DFT results

HfO2 (amorphous, 6.7 surface OH per nm²), Cl atom (in AlCl2; bonded to Al; accepting 2 H bonds from O) of the adsorbed product of the step O-H* + AlCl3 → O-AlCl2* + HCl, 0.84 nm⁻² coverage by r²SCAN on r²SCAN+rVV10 geometries (remark: one small patch, and a learned potential made the glass; the product may have lower forms) → Bader atomic charge q(Cl) in the electronic ground state -0.82 e, final-state Bader charge of Cl, including the core-hole charge 0.01 e, core-hole-induced increase in the adsorbate's Bader electron count (overestimates CT) 0.13